First-principles data

GeO2 (P21/c) | DFT (LDA) | calculated band gap: 3.4 eV; vs lab value: GeO2 (rutile, P42/mnm): band gap 4.6 eV
KMnBiCl$_6$ (P312), AFM, alternating (10-11) planes | hybrid DFT (HSE06) | calculated band gap: 4.8 eV
Pt$_5$ZnAl$_2$ (Cmmm) | WC | calculated band gap: 0.0 eV
C10H4Sb2S2 (P21/c) | HSE06+D3(BJ) (remark: doubtful) | calculated band gap: 0.3 eV